First-principles data

Formula & Space group & Functional & Mean electron effective mass [electron masses] \\
\hline
Br$_{3}$Hg$_{3}$Sb & Pm & r2SCAN+rVV10 & 0.14 \\
HIrS$_{2}$ & R3m & r2SCAN+rVV10 & 0.50 \\
AlGeSe & R-3m & r2SCAN+rVV10 & 0.55 \\
Hg(AsF6)Cl & C2 & r2SCAN & 0.49 \\
triclinic CoCuTlCl6 & P1 & r2SCAN+U+rVV10 & 7.00 \\
O$_{6}$Si$_{2}$SnZn & C2/c & r2SCAN & 1.50 \\
Rb2SrCaBr6 & P21/c & r2SCAN+rVV10 & 0.36 \\
Br$_{2}$Ca$_{3}$Cl$_{6}$Mg & C2/m & r2SCAN+rVV10 & 0.63 \\
F$_{6}$RuTi & R-3 & r2SCAN+U & 2.40 \\
Br$_{4}$CdIn$_{2}$ & Pbam & r2SCAN+rVV10 & 0.57 \\
FrLaNb2O7 & P4/mmm & r2SCAN & 0.57 \\
C$_{4}$H$_{8}$N$_{10}$O$_{6}$ & P2$_{1}$/c & r2SCAN+rVV10 & 14.00 \\
C12H19Cl3N2O & P1 & r2SCAN+rVV10 & 14.00 \\
AuS$_{2}$Sc & C2/c & r2SCAN & 0.50 \\
Ba2Zn(PO4)2 & C2/m & r2SCAN & 0.60 \\
RbAcSeS & R3m & r2SCAN+rVV10 & 0.69 \\
LiBr·H$_{2}$O & Pmma & r2SCAN+rVV10 & 0.40 \\
CoH$_{6}$Pm & R-3m & r2SCAN & 0.67 \\
Np$_{2}$O$_{5}$ & C2/c & r2SCAN & 4.80 \\
Ag$_{2}$FeI$_{4}$ & I-42m & r2SCAN+U+rVV10 & 12.00 \\
trigonal WCrLaO6 & P-31c & r2SCAN+U & 4.50 \\
C$_{12}$H$_{11}$N$_{3}$O$_{7}$ & P-1 & r2SCAN+rVV10 & 9.00 \\
AgBaLaS$_{2}$Se & Cmcm & r2SCAN+rVV10 & 0.90 \\
O$_{2}$Te & P-1 & r2SCAN+rVV10 & 0.77 \\